- MgIr2O6 (P321), 193Ir Mössbauer spectrum: r²SCAN mean isomer shift δ with respect to metallic iridium -0.37 mm/s
- La2BiTe (No. 166): r²SCAN+rVV10 number of electrons in occupied 5d states per La atom 2.1, number of electrons in occupied 4f states per La atom 0.2, E_F-referenced center of mass of the occupied La 4f partial DOS -1.92 eV, number of electrons in occupied 6s states per Bi atom 1.6, E_F-referenced center of mass of the occupied Bi 6s partial DOS -10.90 eV, number of electrons in occupied 6p states per Bi atom 3.7